- NH3 adsorbed on α-cristobalite SiO2(101) with 4.9 Si-H per nm², coverage 0.61 per nm², intact: RPBE-D3//r2SCAN+rVV10 (remark: not checked against measurements) E$_{slab}$+ads − E$_{slab}$ − E$_{ads}$,free -0.21 eV
- W(CO)$_{6}$/hydroxylated α-Al$_{2}$O$_{3}$(0001), bridging OH density 15.3 nm⁻², coverage 0.73 per nm², intact: r2SCAN+rVV10 (remark: not checked against measurements) E$_{slab}$+ads − E$_{slab}$ − E$_{ads}$,free -0.46 eV
- SiMe3Cl adsorbed on bare Co(0001), coverage 1.19 per nm², intact: r2SCAN+rVV10 (remark: this method missed its lab check; at best metastable, as a reacted form is lower in r2SCAN+rVV10) E$_{slab}$+ads − E$_{slab}$ − E$_{ads}$,free -0.65 eV
- HF* on rutile TiO$_{2}$(110) chlorinated with 2.6 on-top and 2.6 bridging Cl per nm², coverage 0.87 per nm², intact: RPA+rSE@PBEsol//r2SCAN+rVV10 (remark: not checked against measurements; depends on the slab's thickness) E$_{slab}$+ads − E$_{slab}$ − E$_{ads}$,free -0.99 eV
- SiH2(NEt2)2 adsorbed on β-Si3N4(0001) with 6.0 NH2 and 6.0 NH per nm², coverage 0.67 per nm², intact: HSE06-D3//r2SCAN+rVV10 (remark: not checked against measurements) E$_{slab}$+ads − E$_{slab}$ − E$_{ads}$,free -0.78 eV
- Ni(acac)2 adsorbed on Ni(111), acac: acetylacetonate: rev-vdW-DF2 (remark: this method missed its lab check) chemisorption or physisorption energy (negative if bound) -2.17 eV, ΔE$_{f}$ [Ni(s), CH$_{4}$(g), H$_{2}$O(g), H$_{2}$(g) reference] 8.97 eV
- SiHMe3 adsorbed on Si(100)-(2×1), with one H on each dimer atom, coverage 0.85 per nm², intact: rev-vdW-DF2//r2SCAN+rVV10 (remark: not checked against measurements) E$_{slab}$+ads − E$_{slab}$ − E$_{ads}$,free -0.32 eV
- CH$_{2}$CCHCCH* on Si-terminated PtSi(011) (setting with b < a < c): optB88-vdW//rev-vdW-DF2 (remark: the same calculation in rev-vdW-DF2 missed its lab check) chemisorption or physisorption energy (negative if bound) -3.33 eV, E$_{f}$ (vs. CH$_{4}$(g), H$_{2}$(g)) 5.91 eV
- SiF(CH$_{3}$)$_{3}$(ads) on Mo(110): optB88-vdW//rev-vdW-DF2 (remark: the same calculation in rev-vdW-DF2 missed its lab check) chemisorption or physisorption energy (negative if bound) -0.65 eV, E$_{form}$ using CH$_{4}$, SiH$_{4}$, HF and H$_{2}$ gases as references -1.41 eV
- clean p(2×2) Ge(100) with tilted (buckled) surface dimers and adsorbed RuO$_{4}$, coverage 0.78 per nm², intact: r2SCAN+rVV10 (remark: this method missed its lab check) E$_{slab}$+ads − E$_{slab}$ − E$_{ads}$,free -3.59 eV
- adsorbed HfCl$_{4}$ on bare Cu(111), coverage 1.14 per nm², intact: r2SCAN+rVV10 (remark: this method missed its lab check) E$_{slab}$+ads − E$_{slab}$ − E$_{ads}$,free -1.23 eV
- octafluorocyclobutane adsorbed on fluorinated monoclinic HfO2(-111), with 18.3 F per nm², coverage 0.76 per nm², intact: ωB97M-V//r2SCAN+rVV10 (remark: not checked against measurements; the surface is metastable, as it has a lower form) E$_{slab}$+ads − E$_{slab}$ − E$_{ads}$,free -0.50 eV
- pyridine adsorbed on fluorinated bixbyite In2O3(111), with 3.4 bridging F per nm², coverage 0.56 per nm², intact: rev-vdW-DF2//r2SCAN+rVV10 (remark: not checked against measurements) E$_{slab}$+ads − E$_{slab}$ − E$_{ads}$,free -1.26 eV
- NO adsorbed on Ru(10-11): r2SCAN+rVV10//rev-vdW-DF2 (remark: the same calculation in rev-vdW-DF2 missed its lab check) chemisorption or physisorption energy (negative if bound) -3.19 eV, ΔE$_{form}$ with NH$_{3}$, H$_{2}$O and H$_{2}$ gases as the energy reference 1.27 eV
- adsorbed SiH$_{3}$(NiPr$_{2}$) on clean NiAl(110), coverage 1.08 per nm², intact: r2SCAN+rVV10 (remark: this method missed its lab check; partly dissociated, with a bond stretched by over 18%) E$_{slab}$+ads − E$_{slab}$ − E$_{ads}$,free -1.66 eV
- C$_{2}$H$_{4}$ on 4H-polytype SiC(0001) whose top Si atoms each carry one H, coverage 1.02 per nm², intact: ωB97M-V//r2SCAN+rVV10 (remark: not checked against measurements) E$_{slab}$+ads − E$_{slab}$ − E$_{ads}$,free -0.17 eV
- RuO$_{4}$(ads) on bare α-phase MoO$_{3}$(010), coverage 0.77 per nm², intact: ωB97M-V//r2SCAN+rVV10 (remark: not checked against measurements) E$_{slab}$+ads − E$_{slab}$ − E$_{ads}$,free -0.37 eV
- MeCHO adsorbed on amorphous Si2N2O with 1.7 NH2, 3.4 OH and 3.4 NH per nm², coverage 0.85 per nm², intact: rev-vdW-DF2//r2SCAN+rVV10 (remark: not checked against measurements; one small patch, and a learned potential made the glass; the surface is metastable, as it has a lower form; at best metastable, as a reacted form is lower in r2SCAN+rVV10) E$_{slab}$+ads − E$_{slab}$ − E$_{ads}$,free -1.12 eV
- Ni/Si-terminated NiSi(111) with adsorbed SiH$_{3}$N(CH$_{3}$)$_{2}$: rev-vdW-DF2 (remark: this method missed its lab check; some starts fell apart, so it may be short-lived) chemisorption or physisorption energy (negative if bound) -1.21 eV, E$_{form}$ using CH$_{4}$, NH$_{3}$, SiH$_{4}$ and H$_{2}$ gases as references 0.41 eV